Calculated properties

According to PBEsol, Ge5C (P21) has a mean bond length between the C site and its 4 nearest neighbours of 2.041 Å.